* Ga1 Ge1 Mo1 [Fdd2, #43]: r²SCAN blueshift of the highest-frequency Raman-active mode under 1% linear compression 15.2 cm-1